Computed values

Formula; Space group; Method; Density of states within about 0.4 eV of the Fermi level [states/eV per atom]
La₉InAl₂; P4/mmm; r²SCAN; 1.158